Calculated properties

The band of the antisymmetric C-H stretch of CH3 bonded to C (4 modes per cell) at the reacting site before the step O-H* + (O)2Hf(NEtMe)2* → (O)3Hf(NEtMe)* + HNEtMe (earlier: Hf(NEtMe)4 binds at O-H and loses NEtMe as HNEtMe, then the grafted group loses NEtMe as HNEtMe to another O-H) on amorphous SiO2 with 4.1 OH per nm² (1.5 nm² cell) was studied in r2SCAN+rVV10 (remark: not checked against measurements; one small patch, and a learned potential made the glass), where its infrared intensity (per cell, field normal to the surface) equals 8.5 km/mol.